First-principles data

compound	space group	functional	remark	result
Ba2MnTe2F2	P-4m2	r2SCAN+rVV10	-	ab-plane effective electron mass 0.62 m₀; effective mass of electrons along the crystallographic c axis 5.1 m₀
MnCo3Al2	P-3m1	r²SCAN	metallic, and in good metals electrons carry most of the heat	B/G 1.62; longitudinal speed of sound 7.06 km/s; transverse sound velocity 4.11 km/s; mean acoustic wave velocity 4.56 km/s; Debye temperature θD 602 K; lower limit of lattice thermal conductivity 1.7 W/mK
Ta3Mn2Ru	P4/mmm	r²SCAN	-	ε2^inter(3 eV) 29; ε2^inter(5 eV) 17
Ca2Rh3CuSb4	P-4m2	r²SCAN	-	optical absorption per unit volume of a small spherical particle in water between 400 and 700 nm 28 μm²/μm³; optical absorption per unit volume of a small spherical particle in water between 700 and 1350 nm 7.4 μm²/μm³